Calculated properties

hexagonal lanthanum(III) oxide [P-3m1, No. 164], complex of a N atom occupying an O lattice site and a La vacancy, charge +2, on the O site with 4 La at 2.37 to 2.45 Å by r2SCAN (remark: such values missed their lab check, which had only other elements) => initial-state La 3d binding-energy shift from the perfect crystal (one atom 3.2 Å from the defect's centre) 0.24 eV, initial-state La 3d binding-energy shift from the perfect crystal (one atom 3.4 Å from the defect's centre) 0.22 eV, initial-state La 3d binding-energy shift from the perfect crystal (one atom 3.5 Å from the defect's centre) 0.16 eV, initial-state La 3d binding-energy shift from the perfect crystal (one atom 3.9 Å from the defect's centre) 0.20 eV, initial-state La 3d binding-energy shift from the perfect crystal (one atom 4.0 Å from the defect's centre) 0.28 eV, initial-state La 3d binding-energy shift from the perfect crystal (one atom 4.5 Å from the defect's centre) 0.35 eV